DFT results

Formula  Symmetry  Theory  Lowest q = 0 optical phonon frequency ν$_{opt}$ (minus sign if imaginary) [cm⁻¹]
Ag$_2$CuMg  #25  HSE06  97.31